* TaTi metallic glass (atomic ratio Ta:Ti = 76:24): r2SCAN meta-GGA (remark: a learned potential made the glass; some cells are partly ordered; this method failed its lab check) thermal conductivity at 100 K 2.07 W/mK, thermal conductivity at 150 K 2.93 W/mK, thermal conductivity at 200 K 3.77 W/mK, thermal conductivity at 250 K 4.60 W/mK, thermal conductivity at 400 K 7.13 W/mK, thermal conductivity at 500 K 8.85 W/mK